Computed values

formula & symmetry & system & functional & formation energy [eV] \\
\hline
Mg2Sc6N & Fm-3m & neutral N vacancy, 36-atom cell, from the pure elements & GGA-PBEsol & 4.65 \\